Simulation summary

formula, symmetry, system, theory, result
orthorhombic Ga4As2O9, Cccm, -, r2SCAN, volumetric mass density 5.30 g cm⁻³; ΔE vs. competing phases 72 meV per atom; atomization energy per atom 4.59 eV/atom
hexagonal BiTaSe2, P-6m2, -, r2SCAN+rVV10, volumetric mass density 9.51 g cm⁻³; ΔE vs. competing phases 34 meV per atom; atomization energy per atom 4.74 eV/atom; DOS at EF 0.28 per eV per atom
tetragonal Mg12Hg3SnTe16, P-4m2, treated as non-magnetic, HSEsol, volumetric mass density 4.68 g cm⁻³
Ho5Pt4, Pnma, -, r2SCAN, volumetric mass density 13.23 g cm⁻³; ΔE vs. competing phases 6 meV per atom; DOS at EF 0.64 per eV per atom
rhombohedral LiZr2TaC2O2, R-3m, -, r2SCAN, volumetric mass density 7.73 g cm⁻³; ΔE vs. competing phases 26 meV per atom; atomization energy per atom 7.15 eV/atom; DOS at EF 0.14 per eV per atom
orthorhombic Pd3Cu2Au4Sn, Pmmm, -, r2SCAN+rVV10, volumetric mass density 14.49 g cm⁻³; ΔE vs. competing phases 8 meV per atom; atomization energy per atom 4.26 eV/atom; DOS at EF 0.24 per eV per atom
hexagonal KIr6GeAs3, P-6m2, -, r2SCAN, volumetric mass density 14.14 g cm⁻³; atomization energy per atom 5.29 eV/atom; DOS at EF 0.38 per eV per atom
hexagonal W2MoSe6, P6_3/mcm, -, r2SCAN+rVV10, volumetric mass density 8.25 g cm⁻³; ΔE vs. competing phases 8 meV per atom; atomization energy per atom 4.99 eV/atom
monoclinic Pr2Br5, P2_1/m, -, r2SCAN+rVV10, volumetric mass density 5.19 g cm⁻³; ΔE vs. competing phases -13 meV per atom
hexagonal ordered WTe0.5S1.5, P6_3/mmc, -, r2SCAN+rVV10, volumetric mass density 8.12 g cm⁻³; ΔE vs. competing phases 27 meV per atom; atomization energy per atom 5.42 eV/atom
Mg20BeSe21, P1, -, HSEsol, volumetric mass density 3.36 g cm⁻³
rhombohedral NaSc7Hf2N10, R3m, treated as non-magnetic, r2SCAN, volumetric mass density 5.88 g cm⁻³; atomization energy per atom 6.49 eV/atom